Calculated properties

With r2SCAN, we obtain for an O atom (bonded to 2 In and 1 Ga; to 3 In and 1 Ga without the defect; 2.87 Å from the defect) at an O vacancy holding one H (charge +1; as H on metal; the missing O was bonded to 1 In and 3 Zn; nearest metals Zn at 1.9 Å, Zn at 2.3 Å, In at 2.6 Å, Zn at 2.9 Å and Ga at 3.2 Å) in amorphous InGaZnO4 (cooled at 270 K/ps) (remark: such values missed their lab check; a learned potential made the glass; includes a lasting rearrangement of the glass) a ¹⁷O quadrupole coupling constant (C_Q) of 5.49 MHz and an electric-field-gradient (EFG) asymmetry η of 0.49.